Calculated properties

Q: What does DFT-r2SCAN give for a Zn atom (bonded to 4 O; 3.81 Å from the defect) at interstitial H (charge +1; as a hydroxyl; nearest metals Zn at 2.5 Å, Ga at 2.5 Å, Zn at 2.5 Å, Zn at 2.6 Å and Ga at 2.8 Å) in amorphous Ga-Zn-O with Ga:Zn = 1:1 (remark: not checked against measurements; a learned potential made the glass; includes a lasting rearrangement of the glass; without the cell's charged background, about 0.2 eV higher per unit of positive charge; with the core hole its sign may differ)?
A: The initial-state Zn 1s core-level binding energy shift relative to the Zn average in the defect-free film is 0.08 eV and the Zn 1s binding energy shift in the initial-state approximation, relative to the same atom without the defect is 0.19 eV.

Task: estimate the DFT-r2SCAN result for a Zn atom (bonded to 4 O; 3.15 Å from the defect) at an O vacancy holding two H (charge +2; as one H on metal and a hydroxyl; the missing O was bonded to 3 In and 1 Zn; nearest metals In at 2.2 Å, In at 2.4 Å, Zn at 2.5 Å, In at 3.1 Å and In at 3.2 Å) in amorphous multicomponent oxide with In, Ga and Zn cations in a mole ratio of 1:3:6 (remark: not checked against measurements; a learned potential made the glass; without the cell's charged background, about 0.2 eV higher per unit of positive charge; with the core hole its sign may differ).
Answer: initial-state Zn 1s core-level binding energy shift relative to the Zn average in the defect-free film 0.16 eV and Zn 1s binding energy shift in the initial-state approximation, relative to the same atom without the defect 0.01 eV

Task: estimate the DFT-r2SCAN result for a Zn atom (bonded to 5 O; to 4 O without the defect; 2.71 Å from the defect) at interstitial H (charge +1; as a hydroxyl; nearest metals In at 2.4 Å, Zn at 2.4 Å, Zn at 2.5 Å, Zn at 2.6 Å and Zn at 2.7 Å) in amorphous multicomponent oxide with In, Ga and Zn cations in a mole ratio of 2:1:3 (remark: not checked against measurements; a learned potential made the glass; without the cell's charged background, about 0.2 eV higher per unit of positive charge; with the core hole its sign may differ).
Answer: initial-state Zn 1s core-level binding energy shift relative to the Zn average in the defect-free film -0.23 eV and Zn 1s binding energy shift in the initial-state approximation, relative to the same atom without the defect -0.10 eV

Q: What does DFT-r2SCAN give for a Zn atom (bonded to 3 O; to 4 O without the defect; 1.84 Å from the defect) at an O vacancy (charge 0; the missing O was bonded to 4 Zn; nearest metals Zn at 1.6 Å, Zn at 1.7 Å, Zn at 1.8 Å, Zn at 2.5 Å and In at 3.0 Å) in amorphous In-Zn-O with In:Zn = 1:5 (remark: not checked against measurements; a learned potential made the glass; it may ionize in a larger cell; with the core hole its sign may differ)?
A: The initial-state Zn 1s core-level binding energy shift relative to the Zn average in the defect-free film is 0.50 eV and the Zn 1s binding energy shift in the initial-state approximation, relative to the same atom without the defect is 0.61 eV.

Q: What does DFT-r2SCAN give for a Zn atom (bonded to 4 O; 2.41 Å from the defect) at interstitial H (charge -1; as a hydroxyl; nearest metals Zn at 2.4 Å, Zn at 2.5 Å, Zn at 2.6 Å, Zn at 2.7 Å and In at 2.8 Å) in amorphous multicomponent oxide with In, Ga and Zn cations in a mole ratio of 1:1:2 (remark: not checked against measurements; a learned potential made the glass; it may ionize in a larger cell; metals trap two of the electrons, and in HSE06 such forms are almost never as stable as charge +1; without the cell's charged background, about 0.2 eV higher per unit of positive charge; with the core hole its sign may differ)?
A: The initial-state Zn 1s core-level binding energy shift relative to the Zn average in the defect-free film is 0.19 eV and the Zn 1s binding energy shift in the initial-state approximation, relative to the same atom without the defect is 0.06 eV.

Task: estimate the DFT-r2SCAN result for a Zn atom (bonded to 5 O; to 4 O without the defect; 2.84 Å from the defect) at interstitial H (charge -1; as a hydroxyl; nearest metals Zn at 2.4 Å, In at 2.5 Å, Zn at 2.8 Å, Zn at 2.8 Å and Zn at 2.9 Å) in amorphous In-Zn oxide (In:Zn = 2:1) (remark: not checked against measurements; a learned potential made the glass; it may ionize in a larger cell; metals trap two of the electrons, and in HSE06 such forms are almost never as stable as charge +1; includes a lasting rearrangement of the glass; without the cell's charged background, about 0.2 eV higher per unit of positive charge; with the core hole its sign may differ).
Answer: initial-state Zn 1s core-level binding energy shift relative to the Zn average in the defect-free film -0.38 eV and Zn 1s binding energy shift in the initial-state approximation, relative to the same atom without the defect -0.46 eV

Q: What does DFT-r2SCAN give for a Zn atom (bonded to 4 O; 3.38 Å from the defect) at interstitial H (charge -1; as a hydroxyl; nearest metals Zn at 2.5 Å, Zn at 2.7 Å, In at 2.8 Å, Zn at 2.8 Å and In at 3.1 Å) in amorphous In-Zn-O with In:Zn = 1:2 (remark: not checked against measurements; a learned potential made the glass; it may ionize in a larger cell; metals trap two of the electrons, and in HSE06 such forms are almost never as stable as charge +1; includes a lasting rearrangement of the glass; without the cell's charged background, about 0.2 eV higher per unit of positive charge; with the core hole its sign may differ)?
A: The initial-state Zn 1s core-level binding energy shift relative to the Zn average in the defect-free film is 0.04 eV and the Zn 1s binding energy shift in the initial-state approximation, relative to the same atom without the defect is 0.16 eV.

Q: What does DFT-r2SCAN give for a Zn atom (bonded to 4 O; 3.67 Å from the defect) at an O vacancy (charge 0; the missing O was bonded to 2 In and 2 Zn; nearest metals Zn at 1.8 Å, In at 2.2 Å, In at 2.2 Å, Zn at 2.4 Å and Zn at 3.1 Å) in amorphous In-Zn oxide (In:Zn = 1:3) (remark: not checked against measurements; a learned potential made the glass; it may ionize in a larger cell; with the core hole its sign may differ)?
A: The initial-state Zn 1s core-level binding energy shift relative to the Zn average in the defect-free film is 0.00 eV and the Zn 1s binding energy shift in the initial-state approximation, relative to the same atom without the defect is 0.07 eV.

Task: estimate the DFT-r2SCAN result for a Zn atom (bonded to 4 O; 3.24 Å from the defect) at an O vacancy holding one H (charge -1; as H on metal; the missing O was bonded to 4 Zn; nearest metals Zn at 1.7 Å, Zn at 2.0 Å, Zn at 2.3 Å, Zn at 2.7 Å and Zn at 3.3 Å) in amorphous Ga-Zn oxide (Ga:Zn = 1:2) (remark: not checked against measurements; a learned potential made the glass; it may ionize in a larger cell; metals trap two of the electrons, and in HSE06 such forms are almost never as stable as charge +1; includes a lasting rearrangement of the glass; without the cell's charged background, about 0.2 eV higher per unit of positive charge; with the core hole its sign may differ).
Answer: initial-state Zn 1s core-level binding energy shift relative to the Zn average in the defect-free film -0.18 eV and Zn 1s binding energy shift in the initial-state approximation, relative to the same atom without the defect -0.25 eV

Q: What does DFT-r2SCAN give for a Zn atom (bonded to 4 O; 3.87 Å from the defect) at interstitial H (charge -1; as H on metal; nearest metals In at 1.8 Å, In at 2.0 Å, Zn at 2.4 Å, Zn at 2.7 Å and In at 3.2 Å) in amorphous multicomponent oxide with In, Ga and Zn cations in a mole ratio of 2:1:2 (remark: not checked against measurements; a learned potential made the glass; usually not the lowest form at this charge; without the cell's charged background, about 0.2 eV higher per unit of positive charge; with the core hole its sign may differ)?
A: The initial-state Zn 1s core-level binding energy shift relative to the Zn average in the defect-free film is 0.27 eV and the Zn 1s binding energy shift in the initial-state approximation, relative to the same atom without the defect is -0.02 eV.

Task: estimate the DFT-r2SCAN result for a Zn atom (bonded to 4 O; 2.30 Å from the defect) at interstitial H (charge +1; as a hydroxyl; nearest metals Zn at 2.3 Å, Zn at 2.3 Å, Zn at 2.5 Å, Zn at 2.6 Å and Zn at 2.6 Å) in amorphous Ga-Zn-O with Ga:Zn = 1:5 (remark: not checked against measurements; a learned potential made the glass; without the cell's charged background, about 0.2 eV higher per unit of positive charge; with the core hole its sign may differ).
Answer: initial-state Zn 1s core-level binding energy shift relative to the Zn average in the defect-free film -0.05 eV and Zn 1s binding energy shift in the initial-state approximation, relative to the same atom without the defect 0.27 eV

Task: estimate the DFT-r2SCAN result for a Zn atom (bonded to 4 O; 3.15 Å from the defect) at an O vacancy (charge +2; the missing O was bonded to 2 Ga and 1 Zn; nearest metals Zn at 1.7 Å, Ga at 2.2 Å, Ga at 2.6 Å, Ga at 3.1 Å and Zn at 3.1 Å) in amorphous Ga-Zn-O with Ga:Zn = 2:1 (remark: not checked against measurements; a learned potential made the glass; includes a lasting rearrangement of the glass; without the cell's charged background, about 0.2 eV higher per unit of positive charge; with the core hole its sign may differ).
Answer: initial-state Zn 1s core-level binding energy shift relative to the Zn average in the defect-free film 0.20 eV and Zn 1s binding energy shift in the initial-state approximation, relative to the same atom without the defect -0.06 eV

Task: estimate the DFT-r2SCAN result for a Zn atom (bonded to 4 O; 3.63 Å from the defect) at an O vacancy holding one H (charge -1; as H on metal; the missing O was bonded to 1 In and 2 Ga; nearest metals Ga at 1.7 Å, Ga at 1.8 Å, In at 2.4 Å, Zn at 2.8 Å and Zn at 3.2 Å) in amorphous InGaZnO4 (remark: not checked against measurements; a learned potential made the glass; metals trap two of the electrons, and in HSE06 such forms are almost never as stable as charge +1; without the cell's charged background, about 0.2 eV higher per unit of positive charge; with the core hole its sign may differ).
Answer: initial-state Zn 1s core-level binding energy shift relative to the Zn average in the defect-free film 0.03 eV and Zn 1s binding energy shift in the initial-state approximation, relative to the same atom without the defect -0.05 eV